Computed values

crystal; space group; system; method; remark; ΔV_rel at a site remote from the fault plane [Å3]
hexagonal SiC (carborundum); P6₃mc, #186; S_C at the (0001) double Shockley stacking fault (2SSF) of type (6,2), 4H polytype, Zhdanov numbers counted towards the Si face, charge 0; r2SCAN (VASP); the charge may not stay on the guest; 11.1